Computed values

compound  symmetry  functional  shear modulus [GPa]  Young's modulus [GPa]  Poisson ratio  density [g/cm³]  hydrostatic bulk modulus [GPa]  universal anisotropy index
Zn₃GaRhO₆  R3m  r2SCAN  56.0  152  0.36  6.27  184  0.31